Computed values

Formula; Space group; Method; Incompressibility [GPa]
L12 SnPt3; Pm-3m; PBEsol; 231